Calculated properties

| formula | case | functional | remark | surface reaction energy ΔE, each adsorbate in its own cell [eV] |
|---|---|---|---|---|
| the reaction Ru(C2H5)Cp(CO)2* + O* → Ru(CH3CH)Cp(CO)2* + OH* on Ru(0001) | - | r2SCAN+rVV10//rev-vdW-DF2 | this method puts whole depositions too far uphill | -0.04 |
| decomposition of surface-bound CO2 to surface-bound CO and O on Ir(111) already carrying 5.8 O adatoms per nm² | slab cell with a surface area of 1.03 nm² | r2SCAN+rVV10//rev-vdW-DF2 | not checked against measurements | -0.45 |